First-principles data

r²SCAN predicts that AgGa<sub>4</sub>Al in C2/c, #15 has a V<sub>zz</sub> at the Ag nucleus of -2.03 ×10²¹ V/m², a η<sub>Q</sub>(Ag) of 0.41, a V<sub>zz</sub> at the Al nucleus of 0.84 ×10²¹ V/m², a η<sub>Q</sub>(Al) of 0.90, an Al quadrupolar coupling magnitude of 2.98 MHz and a highest zero-field quadrupole resonance frequency of the Al nuclei of 0.801 MHz.